According to LAK + Boltzmann transport with a constant mean free path, orthorhombic K4P3 (Cmcm) (r2SCAN-relaxed structure, a < b < c) (remark: the same calculation in r2SCAN missed its lab check; without dispersion, so weakly bound layers or chains may lie too far apart; a component's sign depends on the scattering that is assumed; so anisotropic that a polycrystal's value can lie far from the mean; numerically unsure, as it hardly conducts in one direction) has a weak-field ordinary Hall coefficient at 295 K with the magnetic field along the a axis of 121 ×10⁻¹⁰ m³/C, a weak-field ordinary Hall coefficient at 295 K with the magnetic field along the b axis of -1.58 ×10⁻¹⁰ m³/C, an ordinary part of the weak-field Hall coefficient at 295 K for H//c (R_H < 0 if electron-like) of -4.59 ×10⁻¹⁰ m³/C and an ordinary Hall coefficient R_0 in the weak-field limit at 295 K, averaged over directions (negative for electron-like carriers) of 38.3 ×10⁻¹⁰ m³/C. At the LAK + Boltzmann transport with a constant relaxation time level, tetragonal Zn2BaSi2 (I4/mmm) (r2SCAN-optimized geometry) (remark: the same calculation in r2SCAN missed its lab check on Hall coefficients for a constant mean free path; a component's sign depends on the scattering that is assumed) shows a weak-field ordinary Hall coefficient at 295 K with the magnetic field along the a axis of 6.20 ×10⁻¹⁰ m³/C, an ordinary part of the weak-field Hall coefficient at 295 K for H//c (R_H < 0 if electron-like) of -2.38 ×10⁻¹⁰ m³/C and an ordinary Hall coefficient R_0 in the weak-field limit at 295 K, averaged over directions (negative for electron-like carriers) of 3.34 ×10⁻¹⁰ m³/C.